Formula; Symmetry; Case; Theory; Remark; Electron affinity [eV]; lab value
Th2N2Se (11-20) surface; No. 164; 8.0 Å thick layer; r2SCAN+SOC; -; 2.19; -
Cs2CuAuCl6 (cesium copper gold chloride); No. 139; (100) slab, 10.7 Å thick layer; DFT (r2SCAN); -; 5.34; -
BeAg2SnS4 (beryllium silver tin sulfide); No. 121; (100) slab, 13.1 Å thick layer; DFT (r2SCAN); -; 4.52; -
Bi2Te3 (bismuth(III) telluride); No. 160; sheet, 3 monolayers; r2SCAN+D3(BJ); doubtful; 4.49; Bi2Te3 (R-3m): electron affinity = 5.2 eV
CaTiF6; Fm-3m; (001) surface, 4.1 Å film; r2SCAN+D3(BJ); -; 4.34; -
SrMg2As2 (strontium magnesium arsenide); No. 164; (10-11) slab, 10.1 Å thick layer; DFT-PBEsol; -; 2.47; -
SnGe5; Cmc21; (110) surface, 12.3 Å film, hydrogen-capped; vdW-DF-C09; -; 3.52; -
Rh2O3(II)-type gallia (010) surface; -; 5.0 Å thick layer; TM; -; 5.09; Ga2O3 (C2/m): electron affinity = 4 eV (approximate)
Tl5Br4I (110) surface; No. 139; 13.3 Å thick layer; hybrid DFT (HSE06); -; 2.45; -
UO2Br; No. 63; sheet, 1L; r2SCAN+D3(BJ); -; 5.73; -
SrCO3 (strontium carbonate); No. 40; (110) slab, 8.0 Å thick layer; HISS; -; 1.16; -
CaMnCl6; -; neutral Cl vacancy in a sheet, 32-atom cell; DFT-PBEsol; -; 6.02; -
Li4NaNBr2 (11-20) surface; No. 166; 5.7 Å thick layer; hybrid DFT (HSE06); -; 1.57; -
Li-Ba-Sr-Bi compound Li2BaSrBi2; No. 164; (11-20) slab, 9.9 Å thick layer; hybrid DFT (HSE06); -; 2.51; -
NaPSe3 (010) surface; No. 12; 7.7 Å thick layer; DFT (r2SCAN); -; 3.28; -
NiNbO4 (nickel niobium oxide); No. 12; (001) slab, 6.1 Å thick layer; DFT (r2SCAN); -; 6.71; -